DFT results

Crystal, Symmetry, Functional, E(VB) − E(VB−1) [eV]
K2Sr3Br8, C2/m, r2SCAN+rVV10, 0.00
Ba3AlO4F, Pnma, r2SCAN, 0.00
Nb3TeICl6, P3m1, r2SCAN+rVV10, 0.00
K3Sr2PaTe6, C2/m, r2SCAN+rVV10, 0.00
2H-CuAlO2, -, r2SCAN, 0.00
Li3Pm2ErSe6, C2/m, r2SCAN, 0.09
C5H6N2O4, C2/c, r2SCAN+rVV10, 0.00
SrCeS3, Pnma, r2SCAN, 0.00
C24H32Lu2O22, P-1, r2SCAN+rVV10, 0.22
C3H14FInN2O6P2, P-1, r2SCAN+rVV10, 0.00
FrNaHgSe2, Cmme, r2SCAN+rVV10, 0.02
Bi6GaNb3O18, P1, r2SCAN, 0.02
Ge(SeO3)2, P21/c, r2SCAN, 0.00
K3InI4, Cmmm, r2SCAN+rVV10, 1.07
BiIn2Se4, P4/nnc, r2SCAN+rVV10, 0.00
Ba2AlSbTe5, Cmc21, r2SCAN+rVV10, 0.32
C9H16O4, C2/c, r2SCAN+rVV10, 0.00
C13H12Cl3N3Zn, P-1, r2SCAN+rVV10, 0.15
BaSrBiInO6, P42/nnm, r2SCAN, 0.00
C11H10Br2O2, P-1, r2SCAN+rVV10, 0.14
Ba3Nb2S9, P2_1/c, r2SCAN+rVV10, 0.00
C12H8AgN3O5, P-1, r2SCAN+rVV10, 0.07
KNaAgSb, P2_1/m, r2SCAN+rVV10, 0.00
NaPmSe2, R-3m, r2SCAN+rVV10, 0.00